Simulation summary

- Fe₂NiPb (F4̄3m): HSE06 enthalpy of formation 0.19 eV/atom
- Y₃CoAl₃Si₂ (P6̄2m): HSE06 enthalpy of formation -0.74 eV/atom
- CaCoPtO₆ (P312): r2SCAN enthalpy of formation -1.29 eV/atom
- Sr2CaPbS4 (P2/m): PBEsol enthalpy of formation -1.79 eV/atom
- Sr₃Mg₂As₄ (C2/m): r²SCAN+SOC enthalpy of formation -1.18 eV/atom
- HfTa₃CN₃ (Amm2): PBEsol enthalpy of formation -1.19 eV/atom
- MgIn₂O₄ (P2₁/m): LDA (remark: doubtful: it includes the strain energy of another functional's geometry) enthalpy of formation -2.06 eV/atom
- WAl₅ (R32): HSE06 enthalpy of formation -0.17 eV/atom
- CaAg3Ga (I4mm): HSE06 (remark: doubtful: it includes the strain energy of another functional's geometry) enthalpy of formation -0.19 eV/atom
- Ag₃C₃N₃TeS₂ (Cm): PET-MAD-S 1.6 (machine-learned potential) enthalpy of formation 0.24 eV/atom
- Rh2AgGe (P4/mmm): r²SCAN+rVV10 enthalpy of formation -0.09 eV/atom
- YAgSeTe (R3̄m): r²SCAN+SOC enthalpy of formation -1.25 eV/atom
- Mg₃Pb₃Se₅Te (P3m1): PBEsol enthalpy of formation -0.70 eV/atom
- SrCaMgTe3 (C2/c): r2SCAN enthalpy of formation -1.61 eV/atom
- CoAg₂SnTe₄ (I4̄2m): PBEsol (remark: not the ground state) enthalpy of formation 0.01 eV/atom
- RbAuS₂ (P4/mbm): r²SCAN+rVV10 (remark: doubtful: it includes the strain energy of another functional's geometry) enthalpy of formation -0.75 eV/atom
- Au2CdSiS3Te (Cm): rev-vdW-DF2 (remark: doubtful: it includes the strain energy of another functional's geometry) enthalpy of formation -0.27 eV/atom
- Ga₄NP₂Sb (P3m1): r2SCAN enthalpy of formation -0.17 eV/atom
- Nb₂CuAg₃ (P6̄m2): rSCAN (remark: doubtful: it includes the strain energy of another functional's geometry) enthalpy of formation 0.21 eV/atom
- MnAgAu₂S₄ (I4̄2m): HSE06 enthalpy of formation -0.06 eV/atom
- Li₂RuIn (F4̄3m): rSCAN enthalpy of formation -0.04 eV/atom
- Cu₂HgBrCl₂I (P1): HSE06 enthalpy of formation -0.60 eV/atom
- La₂Ag₂Al (Immm): LDA enthalpy of formation -0.33 eV/atom
- Co4Ni (I4/m): r²SCAN+rVV10 (remark: doubtful: it includes the strain energy of another functional's geometry) enthalpy of formation -0.01 eV/atom
- CuAu₂AgIn (P3m1): HSE06 enthalpy of formation -0.04 eV/atom
- Na₂BaSiSe₄ (I4̄2m): mBEEF enthalpy of formation -1.34 eV/atom
- CdSnTe₂ (R3̄m): rSCAN enthalpy of formation -0.31 eV/atom
- Rb₂NbO₃F (I4mm): r²SCAN+D3(BJ)-ATM (remark: doubtful: it includes the strain energy of another functional's geometry) enthalpy of formation -2.82 eV/atom
- V₂Tl (I4/mmm): rSCAN enthalpy of formation 0.24 eV/atom
- Rh₂Ni₄AlGe₅ (I4/mmm): PBEsol enthalpy of formation -0.29 eV/atom
- MgHg₂Zn₃Te₆ (P3m1): MACE-MPA-0+D3(BJ) (machine-learned potential) enthalpy of formation -0.34 eV/atom
- HfPtPdAu (I4̄m2): AM05 enthalpy of formation -0.85 eV/atom